{"formula": "thermal Rh ALD on Rh(111) (Rh(Me-amd)(CO)2 + Si2H6)", "case": "doses: 10 Pa for 2 s then 100 Pa for 10 s, with 5 s purges, Me-amd: N,N'-dimethylacetamidinate", "xc": "a mean-field microkinetic model on rev-vdW-DF2 (worse than guessing on published processes)", "remark": "this model missed its lab check; the model has no sink for the precursor's carbon, so any that stays limits growth; unlimited, CVD-like growth from an endless supply of gas, with solid SiC favoured", "net Rh gain per ALD cycle at a substrate temperature of 300 °C [atoms/nm²]": 3.7}